First-principles data

When Sr₆NiRu₂O₁₂ (C2/m) is calculated with r²SCAN+U, the mean on site force constant (Sr) is 110 N/m, the mean on site force constant (Ni) is 218 N/m, the mean on site force constant (Ru) is 599 N/m and the mean on site force constant (O) is 171 N/m.
When TlClO4 (Pnma) is calculated with r²SCAN, the mean on site force constant (Tl) is 26 N/m, the mean on site force constant (Cl) is 1269 N/m and the mean on site force constant (O) is 332 N/m.
We ran r²SCAN on Bi(SeO₃)Cl (Pnma) and found that its mean on site force constant (Bi) is 155 N/m, its mean on site force constant (Se) is 510 N/m, its mean on site force constant (Cl) is 43 N/m and its mean on site force constant (O) is 214 N/m.
We ran r²SCAN on PdSbTe (P213) and found that its mean on site force constant (Pd) is 113 N/m, its mean on site force constant (Sb) is 113 N/m and its mean on site force constant (Te) is 104 N/m.
When Sr2DyNbO6 (P21/c) is calculated with r²SCAN, the mean on site force constant (Sr) is 107 N/m, the mean on site force constant (Dy) is 261 N/m, the mean on site force constant (Nb) is 433 N/m and the mean on site force constant (O) is 168 N/m.
We ran r²SCAN on PdGeS (Pca2₁) and found that its mean on site force constant (Pd) is 203 N/m, its mean on site force constant (Ge) is 170 N/m and its mean on site force constant (S) is 160 N/m.
When Ba₂Mn₂OSe₂F₂ (I4/mmm) is calculated with r²SCAN, the mean on site force constant (Ba) is 101 N/m, the mean on site force constant (Mn) is 78 N/m, the mean on site force constant (O) is 98 N/m, the mean on site force constant (Se) is 79 N/m and the mean on site force constant (F) is 63 N/m.
We ran r²SCAN on Ba2Zn2AsPO (Cm) and found that its mean on site force constant (Ba) is 70 N/m, its mean on site force constant (Zn) is 94 N/m, its mean on site force constant (As) is 110 N/m, its mean on site force constant (P) is 107 N/m and its mean on site force constant (O) is 81 N/m.